| crystal | space group | system | theory | remark | result |
|---|---|---|---|---|---|
| B2FeRh2Ru3Ti2 | P2/m | - | r2SCAN meta-GGA | - | ρ 9.11 g cm⁻³; formation energy ΔEcp relative to the most competing phases 16 meV atom⁻¹; cohesive energy of the solid 6.22 eV/atom; density of states at the Fermi level 0.35 per eV per atom |
| Al4Ge2NiY | R-3m | pair: Al Ge | PET-OMATPES, in a cluster expansion on structures that the potential relaxed and DFT didn't | or higher | order–disorder transition temperature from an MLIP-based cluster expansion 4000 K; complete disordering temperature (MLIP-based cluster expansion) 4000 K |